[r²SCANh] Ba24 F24 H1 N7 [Cm]: crystal density = 4.99 g/cm^3
[r²SCAN] tantalum indium boride Ta4InB4 [Immm]: crystal density = 12.67 g/cm^3, atomization energy per atom = 7.27 eV per atom, electronic DOS g(EF) = 0.256 per eV per atom
[r²SCAN] Ga5V4O16(PO4)·H2O [P1]: crystal density = 2.80 g/cm^3, energy relative to competing phases = 40 meV per atom, atomization energy per atom = 5.22 eV per atom
[r²SCAN] silver tantalum oxide Ag3Ta4O12 [Im-3]: crystal density = 8.73 g/cm^3, energy relative to competing phases = 24 meV per atom, atomization energy per atom = 6.24 eV per atom, electronic DOS g(EF) = 0.43 per eV per atom
[r²SCAN] Lu16 O56 Sb1 Ti15 [R-3m]: crystal density = 7.47 g/cm^3, energy relative to competing phases = 31 meV per atom, atomization energy per atom = 6.95 eV per atom
[r²SCAN+rVV10] MgNiIn4Al4F30 [P-1]: crystal density = 4.34 g/cm^3, energy relative to competing phases = 30 meV per atom, atomization energy per atom = 4.65 eV per atom
[r²SCAN] LaPt4In intermetallic [F-43m]: crystal density = 15.05 g/cm^3, energy relative to competing phases = -6 meV per atom, atomization energy per atom = 5.74 eV per atom, electronic DOS g(EF) = 0.47 per eV per atom
[r²SCAN] H1 O13 P3 Yb5 [P63]: crystal density = 7.21 g/cm^3, atomization energy per atom = 5.65 eV per atom